Computed values

crystal	symmetry	case	theory	remark	formation enthalpy [eV]
CdZnS$_{2}$	R3m, No. 160	neutral V$_\text{S}$ center (next to 3 Cd and 1 Zn), 28-atom cell, from the pure elements	DFT (PBEsol)	-	1.9
HfTiSi$_{4}$	F222, No. 22	neutral Ti$_\text{Hf}$ center, 36-atom cell, from the pure elements	DFT (PBEsol)	-	-0.2
In$_{2}$AlAs$_{3}$	I-4m2, No. 119	neutral V$_\text{In}$ center, 30-atom cell, from the pure elements	PBE+D3(BJ)	doubtful: it includes the strain energy of another functional's geometry	3.6
Hf5C4N	R-3m	neutral O interstitial, 30-atom cell, from the pure elements	DFT (PBEsol)	-	0.9
CuPt-ordered Ga2AsSb	R3m	neutral As vacancy, 28-atom cell, from the pure elements	DFT (r2SCAN)	doubtful: it includes the strain energy of another functional's geometry	3.0
InGa$_{3}$Se$_{3}$S	P3m1, No. 156	neutral H$_\text{i}$ center, 32-atom cell, from the pure elements	PET-OMat-S+D3(BJ) (machine-learned potential)	-	0.8
Na$_{3}$SbO$_{3}$	I-43m, No. 217	neutral V$_\text{Sb}$ center, 28-atom cell, from the pure elements	DFT (PBE)	doubtful: it includes the strain energy of another functional's geometry	7.1
Ta$_{2}$WMoN$_{4}$	P-6m2, No. 187	neutral Ta$_\text{W}$ center, 32-atom cell, from the pure elements	DFT (LDA)	doubtful: it includes the strain energy of another functional's geometry	-2.2
Ge$_{7}$Si	R3, No. 146	neutral V$_\text{Si}$ center, 32-atom cell, Ge-rich	DFT (PBEsol)	-	1.8
LaAlSi	I4$_{1}$md, No. 109	neutral Si$_\text{Al}$ center, 30-atom cell, from the pure elements	PBEsol+D3(BJ)	doubtful: it includes the strain energy of another functional's geometry	0.1
Mo$_{2}$S$_{3}$Se	P3m1, No. 156	neutral S$_\text{Mo}$ center (next to 6 S), 24-atom cell, from the pure elements	r²SCAN+D3(BJ)-ATM	-	6.8
Ge$_{3}$Si$_{3}$N$_{8}$	Imm2, No. 44	neutral V$_\text{N}$ center (site 3 of 4), 28-atom cell, from the pure elements	DFT (PBE)	-	3.9
Cd$_{2}$Hg$_{2}$SeTe$_{3}$	R3m, No. 160	neutral Te$_\text{Hg}$ center (next to 3 Se and 1 Te), 32-atom cell, from the pure elements	DFT (PBE)	-	1.5
GeSi$_{9}$	R3m, No. 160	neutral V$_\text{Si}$ center (site 6 of 9), 40-atom cell, Si-rich	DFT (r2SCAN)	doubtful: it includes the strain energy of another functional's geometry	3.8
rock salt HfC	-	neutral Hf$_\text{i}$ center, 32-atom cell, Hf-rich	MACE-MPA-0 (machine-learned potential)	-	10.0
famatinite Cu3SbS4	I-42m	neutral Cu vacancy (site 1 of 2), 32-atom cell, from the pure elements	DFT (PBE)	-	0.7
rock salt ZnO	-	neutral H$_\text{i}$ center, 32-atom cell, Zn-rich	DFT (PBE)	-	1.8
Na$_{6}$S$_{2}$O$_{8}$FCl	Fm-3m, No. 225	neutral V$_\text{S}$ center, 36-atom cell, from the pure elements	DFT (PBEsol)	-	14.3
GaP	R-3m	neutral P vacancy, 28-atom cell, Ga-rich	DFT (LDA)	-	2.1
Li$_{2}$CdZnP$_{2}$	R3m, No. 160	neutral V$_\text{P}$ center (next to 1 Cd, 4 Li and 3 Zn), 24-atom cell, from the pure elements	DFT (LDA)	doubtful: it includes the strain energy of another functional's geometry	2.7
Sb2SeTe2	P1	neutral Te vacancy (site 2 of 4), 30-atom cell, from the pure elements	r²SCAN+D3(BJ)	doubtful: it includes the strain energy of another functional's geometry	1.4
TlAlF$_{4}$	I4/mcm, No. 140	neutral V$_\text{Al}$ center, 24-atom cell, from the pure elements	SevenNet-0 (machine-learned potential)	-	12.8
Cu$_{2}$O	Pn-3m, No. 224	neutral H$_\text{i}$ center, 24-atom cell, O-rich	SevenNet-l3i5 (machine-learned potential)	-	1.0
YSc$_{2}$InN$_{4}$	I-4m2, No. 119	neutral V$_\text{N}$ center (next to 2 In, 3 Sc and 1 Y), under -0.75% of biaxial strain in the (001) plane, 40-atom cell, from the pure elements	PET-OMat-S (machine-learned potential)	-	1.7
CuRh$_{2}$S$_{4}$	I4$_{1}$/amd, No. 141	neutral V$_\text{S}$ center, 28-atom cell, from the pure elements	PET-OMAD-S (machine-learned potential)	-	1.9
Y$_{2}$Pt$_{2}$SiTe	R3m, No. 160	neutral Pt$_\text{Te}$ center, 24-atom cell, from the pure elements	DFT (PBEsol)	-	1.9
Ga7AlAs8	Cm	neutral Ga vacancy (site 1 of 5), 32-atom cell, from the pure elements	DFT (LDA)	doubtful: it includes the strain energy of another functional's geometry	3.6
MnFeNi$_{6}$	Fm-3m, No. 225	neutral Fe$_\text{Mn}$ center, 32-atom cell, from the pure elements	DFT (PBEsol)	-	0.0
Pb$_{5}$S$_{3}$Se$_{2}$	C2/m, No. 12	neutral S$_\text{i}$ center, 30-atom cell, from the pure elements	DFT (LDA)	doubtful: it includes the strain energy of another functional's geometry	0.7
A15 Mo3Al	Pm-3n	neutral Al-on-Mo antisite, 32-atom cell, Al-rich	DFT (PBE)	-	0.5
GaAl$_{2}$As$_{3}$	P3m1, No. 156	neutral V$_\text{Ga}$ center (site 1 of 2), 36-atom cell, from the pure elements	PET-OMat-S (machine-learned potential)	-	3.2
Hf$_{3}$ZrO$_{8}$	P-4m2, No. 115	neutral V$_\text{Zr}$ center, 48-atom cell, from the pure elements	PET-OMat-S (machine-learned potential)	-	15.9